Calculated properties

Calculations on Cs2LiBiCl6 [Fm-3m] (under 4 GPa pressure) with r2SCAN+rVV10+SOC yield an atomic volume of 25.8 Å³ per atom.
Calculations on Ni2STe [R3m] ((0001) in-plane biaxial strain of -1.2%) with PBE+D3(BJ) yield an atomic volume of 16.4 Å³ per atom.
Calculations on PdNiSi [P3m1] (ε_[1-100] = +0.5%, uniaxial) with DFT-r2SCAN (remark: doubtful: it relaxed to a cell whose proportions differ from the given one's by over 8%) yield an atomic volume of 13.2 Å³ per atom.
With DFT-PBEsol, we obtain for Pb2BiTaO6 [R-3] an atomic volume of 15.3 Å³ per atom.
Calculations on TaNbP2 [P-6] with DFT-PBE yield an atomic volume of 18.2 Å³ per atom.
Calculations on SiGeO4 [P1] (P1-type order, 62% pairs of dissimilar atoms) with DFT-PBEsol yield an atomic volume of 15.7 Å³ per atom.
With r2SCAN+rVV10, we obtain for PbZrN2 [P3m1] (under 3 GPa pressure) an atomic volume of 18.6 Å³ per atom.
With DFT-r2SCAN, we obtain for Cu2In3Sn [Amm2] (under 1.5 GPa pressure) an atomic volume of 20.4 Å³ per atom.